First-principles data

AlBiO3 (space group C2/m), -2% biaxial strain in the (001) plane by r2SCAN+D3(BJ) -> electron band mass 0.72 mₑ
PtS2Cl6 (space group P-1), under 2 GPa pressure by HSE06+D3(BJ) -> electron band mass 0.73 mₑ
SrCa3Po4 (space group Pm-3m) by DFT (PBEsol) -> electron band mass 0.33 mₑ
α-cristobalite GeO2 (space group P41212), +3.6% [100]/[001] shear strain by HSE06 hybrid DFT -> electron band mass 0.45 mₑ
GaInCr2O8 (space group P-3m1) by DFT (PBEsol) (remark: doubtful) -> electron band mass 2.58 mₑ
Sc2Al3BN6 (space group R3), +3% biaxial strain in the (0001) plane by DFT (PBEsol) -> electron band mass 0.97 mₑ
BeCd3S4 (space group I-42m) by AM05 -> electron band mass 0.18 mₑ
TiMnPtAl (space group F-43m) by WC (remark: doubtful: the gap is so narrow that the bands may be inverted) -> electron band mass 0.76 mₑ
Ba2Sr4N3H3 (space group C2/m), +1.5% biaxial strain parallel to (010), zero out-of-plane strain by vdW-DF2 -> electron band mass 0.59 mₑ
NbF5 (space group P4/n) by HSE06+D3 -> electron band mass 3.32 mₑ
C10H8Cl2CuI2N2 (space group P-1), +0.5% [100] uniaxial strain by r2SCAN+D3(BJ) (remark: doubtful) -> electron band mass 3.18 mₑ
C4MnNS5 (space group C2/c), under 1 GPa pressure by DFT-LDA -> electron band mass 1.99 mₑ
Li5NI2 (space group Immm), cell parameters taken from Li5NBr2 by HSE06 hybrid DFT -> electron band mass 0.39 mₑ
Na6H4ClF (space group C2/m) by HSE06 hybrid DFT -> electron band mass 0.50 mₑ
CH3BrClF (space group Pnma) by rVV10 (remark: doubtful) -> electron band mass 2.19 mₑ
C5BCl2MnO5 (space group Fdd2), under 3 GPa pressure by optB88-vdW -> electron band mass 1.84 mₑ